Simulation summary

| crystal | symmetry | case | theory | remark | net magnetic moment μ [μ_B/atom] |
|---|---|---|---|---|---|
| RhAg2F8 | C2/m | (100) surface, 9.6 Å film | DFT-PBEsol | - | 0.15 |
| Ba2CoVO6 | Fm-3m | - | DFT-PBEsol | doubtful: the run may have ended in a false, metastable or unconverged electronic or spin state | 0.30 |